1. tetragonal YPt3P (P4mm, No. 99): MS-PBEl D(E) averaged from about 0.2 eV below to about 0.2 eV above EF 0.424 states/eV per atom